First-principles data

[SCAN] L12 Mn3Ir in Pm-3m, No. 221: formation energy = -0.4 eV per atom
[DFT (PBE)] Ga1 S9 Sb1 Tb4 in Aea2, No. 41: formation energy = -1.6 eV per atom
[optB88-vdW] inverse spinel MgIn2S4 in Imma, No. 74: formation energy = -0.9 eV per atom
[DFT (PBE)] TeI4 in I41/amd: formation energy = -0.1 eV per atom; vs observed: TeI4 (phase not stated): formation enthalpy = -41.1 kJ/mol, or -0.0852 eV/atom (average from literature data)